Hg6ZnS2Se5 (No. 160) by PBE0 -> calculated band gap Eg 0.65 eV
Sn2Ge2STe3 (No. 6) by evGW0@PBEsol -> calculated band gap Eg 0.58 eV
MgCd2O3 (No. 164) by WC -> calculated band gap Eg 0.60 eV
LuInO3 (No. 11), fixed LuYO3 cell by HSE06 -> calculated band gap Eg 2.85 eV
W3Mo3Pt2 (No. 115) by r2SCAN+SOC -> calculated band gap Eg 0.00 eV
B2Al4P5As (No. 156), (0001) biaxial strain, ε∥ = +1.5%, ε⊥ = 0 by r2SCANh -> calculated band gap Eg 1.46 eV
CsAuBr2 (No. 12) by DD-RSH-CAM+SOC -> calculated band gap Eg 6.71 eV
CsLiPtF6 (P312) by PBEsol -> calculated band gap Eg 2.73 eV
iron monoboride (No. 63), ε_biax = -1.2% in the (001) plane by mBEEF -> calculated band gap Eg 0.00 eV [measured: unstrained FeB (Pnma): band gap = 0 eV (a metal, no gap)]
Lu2BiAsO8 (C2), on the lattice of Lu2BiSbO8 by HSE06 -> calculated band gap Eg 2.82 eV
BaAu3Ga2 (No. 191), fixed BaPd3Ga2 cell by BEEF-vdW -> calculated band gap Eg 0.00 eV
Ta3W (No. 223) by r2SCAN+SOC -> calculated band gap Eg 0.00 eV